Simulation summary

Au₃In₃Sn₂(110) surface in Pmm2, film 9.5 angstroms in thickness by DFT-PBEsol → electronic DOS in a window of about ±0.2 eV centered on the Fermi energy 0.391 states/eV per atom
SrCaInN in Cmcm by BLYP → electronic DOS in a window of about ±0.2 eV centered on the Fermi energy 0.329 states/eV per atom